Simulation summary

According to r2SCAN+U, CoHfF6 (R-3m) has a net spin moment of 0.00 μB per atom.